First-principles data

| formula | functional | d_TS(ad–In), shortest, lowest-barrier hop [Å] | height above the topmost atom of the clean surface at the saddle point of the lowest-barrier hop [Å] | net atomic charge from Bader analysis at the saddle of the easiest hop [e] | absolute Hirshfeld spin moment of the adatom at the saddle point of the easiest hop [μB] |
|---|---|---|---|---|---|
| isolated H adatom on the bare InP(110) surface | r2SCAN+rVV10 | 1.82 | 0.67 | -0.25 | 0.12 |